DFT results

According to rSCAN, BiAl3O6 [Pm] (remark: doubtful: it includes the strain energy of another functional's geometry) has a formation energy of -2.56 eV per atom.